First-principles data

| formula | symmetry | method | remark | mixing energy relative to GeO2 and SnO2 in the P42/mnm structure [meV per atom] |
|---|---|---|---|---|
| SnGeO4 | I41md | GAM | doubtful: it includes the strain energy of another functional's geometry | 43.42 |
| orthorhombic Sn3GeO8 | No. 71 | PET-OMAD-S+D3(BJ) (machine-learned potential) | - | 30.11 |